bare NiAl(110), ordered monolayer of the phosphonic acid C11H23O3P (R-PO(OH)2 → RPO3H* + ½ H2, R = undec-10-enyl), 4.33 molecules per nm², 1 per cell / BEEF-vdW on rev-vdW-DF2 geometries (remark: this kind of calculation missed its lab check; such changes were mostly too negative) / change in work function on coating -1.57 eV
clean aluminum (111) surface, ordered monolayer of the phosphonic acid C6H6F9O3P (R-PO(OH)2 → RPO3H* + ½ H2, R = 1H,1H,2H,2H-perfluorohexyl), 2.42 molecules per square nanometre, with 1 in the computational cell / BEEF-vdW on rev-vdW-DF2 geometries (remark: this kind of calculation missed its lab check; such changes were mostly too negative; a thicker slab binds a little more weakly) / change in work function on coating -0.62 eV
bare wurtzite ZnO(10-10), ordered monolayer of the alcohol C4H10O (R-OH → RO* + H*, R = butyl, H* on a surface anion), 4.47 molecules per nm², 3 per cell / BEEF-vdW on rev-vdW-DF2 geometries (remark: this kind of calculation missed its lab check; such changes were mostly too negative; protons moved, so the layer isn't quite the equation's product) / change in work function on coating (the step in the vacuum level, with no band bending) -1.16 eV
clean nickel (111) surface, ordered monolayer of the carboxylic acid C7H5F9O2 (R-COOH → RCOO* + ½ H2, R = 1H,1H,2H,2H-perfluorohexyl), 2.75 molecules per square nanometre, with 1 in the computational cell / BEEF-vdW on rev-vdW-DF2 geometries (remark: this kind of calculation missed its lab check; such changes were mostly too negative) / change in work function on coating -0.35 eV
pristine MgO(100), ordered monolayer of the carboxylic acid C7H6O2 (R-COOH → RCOO* + H*, R = phenyl, H* on a surface anion), 3.25 molecules per square nanometre, with 2 in the computational cell / optB88-vdW on rev-vdW-DF2 geometries (remark: this kind of calculation missed its lab check; such changes were mostly too negative) / change in work function on coating (the step in the vacuum level, with no band bending) 0.45 eV
clean rhenium (0001) surface, ordered monolayer of the amine C8H19N (R-NH2 → RNH2*, R = octyl), 5.08 molecules per square nanometre, with 1 in the computational cell / r2SCAN+rVV10 on rev-vdW-DF2 geometries (remark: this kind of calculation missed its lab check; such changes were mostly too negative) / change in work function on coating -3.21 eV
clean copper (100) surface, ordered monolayer of the alkyne C8H6 (R-C≡CH → RCC* + ½ H2, R = phenyl), 5.26 molecules per square nanometre, with 2 in the computational cell / r2SCAN+rVV10 on rev-vdW-DF2 geometries (remark: this kind of calculation missed its lab check; such changes were mostly too negative) / change in work function on coating -1.71 eV
bare α-Al2O3(0001), ordered monolayer of the carboxylic acid C7HF5O2 (R-COOH → RCOO* + H*, R = pentafluorophenyl, H* on a surface anion), 3.41 molecules per nm², 2 per cell / optB88-vdW on rev-vdW-DF2 geometries (remark: this kind of calculation missed its lab check; such changes were mostly too negative) / change in work function on coating (the step in the vacuum level, with no band bending) 0.08 eV
pristine TiN(100), ordered monolayer of the amine C4H11N (R-NH2 → RNH2*, R = butyl), 3.74 molecules per square nanometre, with 1 in the computational cell / rev-vdW-DF2 (remark: this kind of calculation missed its lab check; such changes were mostly too negative; its size may be too small, as electrons can leak through the layer) / change in work function on coating -1.53 eV
clean silver (111) surface, ordered monolayer of the amine C18H39N (R-NH2 → RNH2*, R = octadecyl), 3.97 molecules per square nanometre, with 2 in the computational cell / optB88-vdW on rev-vdW-DF2 geometries (remark: this kind of calculation missed its lab check; such changes were mostly too negative; noisy by about 0.05 eV; not every molecule is bonded to the surface) / change in work function on coating -1.55 eV
clean β-Ga$_{2}$O$_{3}$(010), ordered monolayer of the amine C18H39N (R-NH2 → RNH2*, R = octadecyl), 4.37 molecules per square nanometre, with 3 in the computational cell / BEEF-vdW on rev-vdW-DF2 geometries (remark: this kind of calculation missed its lab check; such changes were mostly too negative; includes a rearrangement of the surface) / change in work function on coating (the step in the vacuum level, with no band bending) -2.46 eV
bare WC(0001), ending in W, ordered monolayer of the amine C18H39N (R-NH2 → RNH2*, R = octadecyl), 3.9 molecules per square nanometre, with 2 in the computational cell / BEEF-vdW on rev-vdW-DF2 geometries (remark: this kind of calculation missed its lab check; such changes were mostly too negative) / change in work function on coating -2.50 eV